amorphous HfO$_2$ bearing 6.7 OH per nm², with adsorbed TaF$_5$, undissociated, 0.84 molecules/nm² by r2SCAN+rVV10 (remark: one small patch, and a learned potential made the glass) => shortest bond from adsorbate F to surface Hf 2.15 Å, shortest bond from adsorbate Ta to surface O 2.10 Å, shortest hydrogen bond (O-H···F, from the surface's H to the acceptor) 2.19 Å, largest change in Ta-F bond length on adsorption 0.236 Å